Calculated properties

IrSi [P213] | r²SCAN | magnetic moment per atom: 0.0 μB/atom
chromium hafnium zirconium oxide CrHf14ZrO32 [P1] | r²SCAN (remark: the magnetic order is undecided) | magnetic moment per atom: 0.0 μB/atom
intermetallic DyAg4Cd [F-43m] | r²SCAN (remark: 4f moments left out) | magnetic moment per atom: 0.0 μB/atom
gold oxide AuO [C2/m] | r2SCAN+rVV10 | magnetic moment per atom: 0.0 μB/atom
Pb2Sb2Te4S [P-3m1] | HSE06+D3 | magnetic moment per atom: 0.0 μB/atom
calcium ruthenium boride CaRu2B2 [I4/mmm] | r²SCAN | magnetic moment per atom: 0.0 μB/atom
inverse spinel diiron nickel tetraoxide [Imma] | r2SCAN+U+rVV10 | magnetic moment per atom: 0.3 μB/atom; vs experiment: NiFe2O4 (spinel, Fd-3m): saturation moment per atom 0.329 μB (low temperature)
intermetallic Pd3Cu [I4/mmm] | r²SCAN (remark: the magnetic order is undecided) | magnetic moment per atom: 0.2 μB/atom
strontium tungsten nitride SrWN3 [P1] | r²SCAN | magnetic moment per atom: 0.0 μB/atom
zirconium niobium telluride Zr4NbTe4 [I4/m] | r2SCAN+rVV10 | magnetic moment per atom: 0.0 μB/atom
scandium tin oxide ScSnO2 [R-3m] | r2SCAN+rVV10 | magnetic moment per atom: 0.0 μB/atom
intermetallic Ti4TcMn [Pmmn] | r²SCAN | magnetic moment per atom: 0.0 μB/atom
intermetallic Ba2Sr2Au3 [Cmcm] | r²SCAN | magnetic moment per atom: 0.0 μB/atom
lithium copper titanium selenide LiCu3TiSe4 [P-43m] | r2SCAN+rVV10 | magnetic moment per atom: 0.0 μB/atom
hafnium molybdenum nitride Hf5MoN6 [C2/m] | GGA-PBEsol | magnetic moment per atom: 0.0 μB/atom
MnYTeO6 [C2/c] | r2SCAN+U | magnetic moment per atom: 0.0 μB/atom
intermetallic Fe2Zn5 [P4/mbm] | r²SCAN | magnetic moment per atom: 0.0 μB/atom
Ni3GaSn2 [P6/mmm] | r²SCAN | magnetic moment per atom: 0.0 μB/atom
Mg8Hg3ReS12 [P1] | r²SCAN | magnetic moment per atom: 0.0 μB/atom
ZnMg2Se2S [Cmc21] | r²SCAN | magnetic moment per atom: 0.0 μB/atom
ZrAuIn [F-43m] | r2SCAN+rVV10 | magnetic moment per atom: 0.0 μB/atom
intermetallic TaPd2 [Immm] | r²SCAN | magnetic moment per atom: 0.0 μB/atom
bismuth scandium technetium oxide Bi15Sc16TcO48 [R3] | r²SCAN (remark: the magnetic order is undecided) | magnetic moment per atom: 0.0 μB/atom
VPd5 [Cmmm] | r²SCAN | magnetic moment per atom: 0.0 μB/atom